Simulation summary

When LaCoCd5 (space group P4/mmm) is calculated with HSE06 hybrid DFT (remark: doubtful: the cells may be in different spin or electronic states, so their differences needn't come from the stated change), the net magnetization is 0.3 Bohr magnetons per atom.
When wolframite-type nickel(II) molybdate (space group P2/c) (-1.2% axial strain in the [100] direction) is calculated with r2SCAN meta-GGA (remark: not the ground state), the net magnetization is 0.3 Bohr magnetons per atom.